DFT results

formula  symmetry  system  measured  theory  remark  result
cubic BrCl₃Rb₄  #221  -  -  DFT-PBEsol  -  hole mass (harmonic mean over directions) 1.488 m_e; shear modulus (Hill average) 7.97 GPa; Young's modulus (Hill average) 20.46 GPa; highest zone-centre vibration of the computed cell 113.7 cm⁻¹; energy of mixing from RbCl and RbBr in the Fm-3m structure 6.749 meV/atom; Poisson's ratio (Hill average) 0.284
hexagonal MgSe₂Zn  #186  -  -  DFT-PBE  -  hole mass (harmonic mean over directions) 0.351 m_e
rhombohedral BTO  -  +3% strain along [0001], no Poisson relaxation  -  DFT-PBEsol  doubtful  hole mass (harmonic mean over directions) 1.261 m_e
otavite (cadmium carbonate)  #167  -  -  DFT-PBE  -  hole mass (harmonic mean over directions) 1.790 m_e
rhombohedral AgCNO  #160  cell parameters taken from NaNCO  -  DFT-PBE  -  hole mass (harmonic mean over directions) 1.215 m_e
cubic LiNa₇Se₄  #215  -  -  DFT-PBEsol  doubtful  hole mass (harmonic mean over directions) 0.734 m_e
cubic PdSnTi  #216  cell parameters taken from HfPdSn  -  DFT (LDA)  -  hole mass (harmonic mean over directions) 0.938 m_e
zincblende boron phosphide  #216  biaxially strained by +1.2% in the (001) plane  -  GFN1-xTB (tight binding)  -  hole mass (harmonic mean over directions) 0.229 m_e; energy relative to the unstrained cell 3.594 meV/atom; mean in-plane stress, positive in tension 3.929 GPa
rhombohedral KLaS₂ (potassium lanthanum sulfide)  #166  at 1.5 GPa  -  DFT-PBEsol  -  hole mass (harmonic mean over directions) 0.739 m_e
cubic CsAu (cesium auride)  #221  under uniaxial strain of -2.4% in the [001] direction  -  PBEsol+D3  -  hole mass (harmonic mean over directions) 0.112 m_e
cubic AlSb (aluminum antimonide)  #216  under uniaxial strain of +2.25% in the [111] direction  unstrained AlSb (zincblende, F-43m): hole mass = 0.4 m_e (300 K)  optB88-vdW  -  hole mass (harmonic mean over directions) 0.156 m_e; energy relative to the unstrained cell 4.125 meV/atom; uniaxial stress, positive in tension 1.962 GPa
monoclinic AlCu₃La₂O₆  #12  -  -  PBE+U  -  hole mass (harmonic mean over directions) 2.541 m_e
alpha-beryllium oxide  -  -  -  DFT (LDA)  -  hole mass (harmonic mean over directions) 1.052 m_e
rocksalt strontium sulfide  -  +1% strain along [001], no Poisson relaxation  -  PW91  -  hole mass (harmonic mean over directions) 0.525 m_e
clausthalite (lead selenide)  -  under uniaxial strain of +3% in the [001] direction  unstrained PbSe (Fm-3m): hole mass = 0.34 m_e (300 K)  WC  -  hole mass (harmonic mean over directions) 0.121 m_e; energy relative to the unstrained cell 9.983 meV/atom; uniaxial stress, positive in tension 3.448 GPa
zincblende cadmium telluride  #216  at 4 GPa  CdTe (F-43m) at ambient pressure: hole mass = 0.63 m_e  DFT-r2SCAN  -  hole mass (harmonic mean over directions) 0.216 m_e
rhombohedral NaO₂Tl  #166  -  -  DFT (LDA)  -  hole mass (harmonic mean over directions) 1.098 m_e
HfSiC2  P3m1  -2.4% uniaxial strain along [1-100], other dimensions held  -  DFT-PBE  -  hole mass (harmonic mean over directions) 0.652 m_e; energy relative to the unstrained cell 6.872 meV/atom; uniaxial stress, positive in tension -6.912 GPa
CaZn2P2  P-3m1  -3% uniaxial strain along [0001], other dimensions held  -  LDA (VWN)  -  hole mass (harmonic mean over directions) 0.232 m_e
zincblende aluminum arsenide  -  +1% strain along [001], no Poisson relaxation  -  DFT-PBEsol  -  hole mass (harmonic mean over directions) 0.224 m_e; energy relative to the unstrained cell 0.742 meV/atom; uniaxial stress, positive in tension 1.073 GPa
LiBGeS4  I-4  -  -  DFT-PBEsol  -  hole mass (harmonic mean over directions) 0.689 m_e; shear modulus (Hill average) 22.59 GPa; Young's modulus (Hill average) 57.88 GPa; elastic constant C11 73.80 GPa; elastic constant C12 16.84 GPa
tetragonal InN₂Sc  #129  superlattice with a 2 + 2 repeat  -  DFT-PBE  -  hole mass (harmonic mean over directions) 0.516 m_e
zincblende cadmium sulphide  -  biaxially strained by -3.6% in the (001) plane  unstrained CdS (P63mc): hole mass = 0.8 m_e (density-of-states)  revTPSS  -  hole mass (harmonic mean over directions) 0.300 m_e; energy relative to the unstrained cell 9.779 meV/atom; mean in-plane stress, positive in tension -1.666 GPa
antiperovskite BiCa₃N  -  -  -  DFT-PBEsol  -  hole mass (harmonic mean over directions) 0.105 m_e; shear modulus (Hill average) 50.79 GPa; Young's modulus (Hill average) 118.3 GPa; elastic constant C11 125.6 GPa; elastic constant C12 25.57 GPa